DFT results

crystal & space group & case & functional & cell volume per atom [A^3/atom] \\
\hline
Cr2Ta2C3 & C2/m & - & hybrid DFT (HSE06) & 10.7 \\
MoW$_3$O$_{12}$ & I4mm, #107 & uniaxial strain ∥ [100]: +2.4% & PET-OMAD-S (machine-learned potential) & 14.1 \\
Al$_3$Ag$_3$Co$_2$ & P4/mmm, #123 & at 10 gigapascals & MACE-MPA-0 (machine-learned potential) & 13.6 \\
Cu$_2$Co$_2$MoTi$_3$ & P4mm, #99 & - & hybrid DFT (HSE06) & 13.4 \\
NaSbTe2 & C2/c & - & DFT (PBEsol) & 30.9 \\
Pd$_6$NbTa & P2$_1$/m, #11 & - & PET-MAD-S 1.6 (machine-learned potential) & 15.3 \\
Lu4CSeS & Imma & - & DFT (PBEsol) & 21.2 \\
Cu$_2$CsP & I4$_1$/amd, #141 & at 0.5 gigapascals & hybrid DFT (HSE06) & 30.3 \\